Q: What does PBEsol on r²SCAN+rVV10 geometries give for an unsupported (010) thin film of β-phase (C2/m) Ga$_2$O$_3$ with a thickness of 10 cation layers (indexed to lattice parameters 12.2, 3.0 and 5.8 Å, both faces N-substituted, each with 2 × (2 N for 3 O) per 69 Å² cell) (remark: not checked against measurements; it may have no barrier to the lower form; only metastable)?
A: The surface energy (mean of both faces, relative to the crystal and free NH3 and H2O at 0 K) is 2.8 J/m², the energy relative to the bulk β (C2/m) phase and free NH3 and H2O at 0 K is 603.6 meV per cation, the energy change from the bare film (per 3 O replaced by 2 N, taking up NH3 and giving off H2O, negative if favorable) is 3.098 eV and the magnitude of the difference between its faces' vacuum levels is 0.03 eV.

Task: estimate the HISS result for a Si dangling bond (backed by two O and one Si) with P in place of the Si near the interface of SiO2 on Si(111) (within non-crystalline SiO$_2$, 1.4 Å from interface no. 1) (remark: one site in one model; one charge is only metastable; the same calculation in HSE06 missed its lab check).
Answer: transition level above valence band of Si (0/-1) 2.73 eV

Task: estimate the PBEsol result for Zn/Ta-substituted CaTiO$_3$ in the perovskite structure (1 Ti-site Zn and 2 Ti-site Ta per 8 f.u.) (minimum-energy configuration among those sampled, fully optimized, P1 symmetry, a ≤ b ≤ c in pseudocubic notation, monodomain, clamped-cell response at 0 K) (remark: the same calculation in r2SCAN+rVV10 missed its lab check; the cell is polar, so this may be a frozen ferroelectric's response; r2SCAN+rVV10 overestimates undoped CaTiO3's permittivity).
Answer: lowest principal static permittivity 61.8, middle principal static permittivity 139 and highest principal static permittivity 178

Q: What does r²SCAN+rVV10 give for the reaction W-O + NH3 → W-NH2 + H-O of one molecule with one W-O bond in WO$_3$ (amorphous) (one scissile bond of 1.94 Å selected for a low-lying transition state, with 5 O around the target W and 2 W around the leaving O, whose other bond is at 105° to it) (remark: a learned potential made the glass; other bonds change too; its cells are open ones, with large voids; counted from a lower form of the glass)?
A: The zero-point correction to the energy of the molecule beside the bond before it reacts (relative to the free gas and the empty glass) is 0.14 eV, the zero-point correction to the transition-state energy (relative to the free gas and the empty glass) is -0.01 eV and the zero-point correction to the reaction energy (from the free gas and the empty glass) is 0.06 eV.